Calculated properties

Calculations on a neutral gallium vacancy defect (Vac_Ga) (5-fold site) in SrAg3Ga9 (P-1) (26-atom supercell, referenced to the pure elements) with DFT-r2SCAN (remark: doubtful: a label or description may not fit the structure that was computed) yield a formation energy of 0.10 eV.
With HSE06+D3(BJ), we obtain for a 2D slab of Au2SbF8 (C2/m) (1 layer thick) a computed band gap of 0.00 eV.
Calculations on ZrMoO4 (Cmmm) with MACE-MPA-0 (machine-learned potential) yield a lowest optical phonon at the zone centre (negative if imaginary) of -54.68 cm⁻¹.
With r2SCAN+D3(BJ), we obtain for Mg6In2N (P4/mmm) a density of states within about 0.4 eV of the Fermi level of 0.299 states/eV per atom.